Task: estimate the PET-MAD-S 1.6 (machine-learned potential) result for LuPtSn (P-62m) (+2% biaxial strain in the (0001) plane).
Answer: energy relative to the unstrained cell 6.926 meV/atom and mean in-plane stress, positive in tension 2.609 GPa

Task: estimate the DFT-PBEsol result for orthorhombic ordered YRe₂Si₀.₅Ge₀.₅C (Amm2, #38) ((001)-plane biaxial strain: -0.8%).
Answer: longest distance from Ge to its first shell of neighbours 2.503 Å and strain normal to the (001) plane 0.715 %

Q: What does DFT (LDA) give for Ge3SnI8 (P3m1) (remark: doubtful: it includes the strain energy of another functional's geometry)?
A: The formation energy is -0.70 eV per atom.

Q: What does DFT-r2SCAN give for TaNbV2O10 (Pm) (-2.4% biaxial strain in the (100) plane)?
A: The static dielectric constant is 18.6.